DFT results

Formula & Space group & Method & Atomic volume [Å³ per atom] \\
\hline
Cs3NaW2O8 & P-3m1 & PET-OMAD-S (machine-learned potential) & 20 \\
NbCu$_{2}$Ag & P4/mmm, No. 123 & LDA & 14 \\